First-principles data

FeBiSr<sub>2</sub>O<sub>6</sub> (Fm-3m, no. 225)
functional: PBEsol
remark: not the ground state
magnetic moment per atom: 0.29 μB per atom